First-principles data

## bond-breaking step IrF$_{6}$* → IrF$_{5}$* + fluorine adatom on iridium (211) with a preadsorbed CO density of 7.3 nm⁻², simulation cell of 1.09 nm² in the surface plane
harmonic transition-state theory on RPBE//rev-vdW-DF2 results
remark: the layer has a lower arrangement that the search missed; the barrier may be too high, as the path starts above the reactants' lowest state; the layer rearranges into a higher form than its reference, and a lower one may exist; any barrier to entering the layer is left out; may be too fast, as any rise to the separated fragments isn't counted
log10 γ (reaction probability per gas-phase collision with the surface, no blocking by the layer, 300 °C): -5.9

## reaction Ru(chd)(CO)3* → Ru(CO)3* + chd* on Ru(10-15) precovered with 5.9 CO per nm², 1.69 nm² cell, chd: 1,3-cyclohexadiene
harmonic transition-state theory on optB88-vdW//rev-vdW-DF2 results
remark: the same calculation in rev-vdW-DF2 missed its lab check on clean surfaces' barriers; the barrier may be far too high, as the path may not begin at the reactant's lowest pose; any barrier to entering the layer is left out; may be too fast, as any rise to the separated fragments isn't counted; DFT didn't follow the whole path
log10 γ (reaction probability per gas-phase collision with the surface, no blocking by the layer, 300 °C): 0.0

## MoO$_{2}$Br$_{2}$(a) → MoO$_{2}$Br(a) + Br(a) on the Mo(110) surface with a preadsorbed boron density of 23.2 atoms/nm², simulation cell of 1.12 nm² in the surface plane
harmonic transition-state theory on rev-vdW-DF2 results
remark: this method missed its lab check on clean surfaces' barriers; the saddle has no imaginary mode on a rigid slab; may be too fast, as any rise to the separated fragments isn't counted
log10 of the reaction probability per incident gas molecule at 300 °C: 0.0

## the reaction Rh(MeCp)(chd)* → Rh(chd)* + (MeCp)* on Rh(211) precovered with 11.2 H per nm², 1.78 nm² cell, chd: 1,3-cyclohexadiene
harmonic transition-state theory on rev-vdW-DF2 results
remark: this method missed its lab check on clean surfaces' barriers; may be too fast, as any rise to the separated fragments isn't counted
log10 γ (reaction probability per gas-phase collision with the surface, no blocking by the layer, 300 °C): 0.0